Calculated properties

HSEsol predicts that Cu₄CaP₂ (R-3m) has a magnetic moment per atom of 0.00 μB/atom.

r2SCAN gives Ni₃O₅B (P2/m) (remark: the magnetic order is undecided) a magnetic moment per atom of 0.11 μB/atom.

r2SCAN gives Bi₂Ba₃TeO₉ (P-3) a magnetic moment per atom of 0.00 μB/atom.

r2SCAN gives Al₃CaBa₂Si₃ (P-6m2) a magnetic moment per atom of 0.00 μB/atom.

r2SCAN gives BeCuLiGe (F-43m) a magnetic moment per atom of 0.00 μB/atom.

r2SCAN gives Cu₃LiO₃ (P4/mmm) a magnetic moment per atom of 0.00 μB/atom.

r2SCAN gives Ga₂SrN₂ (P6₃/mmc) a magnetic moment per atom of 0.00 μB/atom.

HSE06 gives antifluorite Rb2O (Fm-3m) a magnetic moment per atom of 0.00 μB/atom.